{"compound": "a single Pt adatom on Ir(111) under 3% of biaxial compression", "method": "r2SCAN+rVV10", "nearest Ir neighbor distance in the transition-state geometry of the most favorable hop [angstrom]": 2.50, "z_TS − z_top(clean) for the lowest-barrier hop [angstrom]": 2.10, "q_Bader at the saddle point of the easiest hop [e]": -0.13, "abs(m_s) of the adatom from Hirshfeld partitioning, saddle point of the lowest-barrier hop [Bohr magnetons]": 0.00}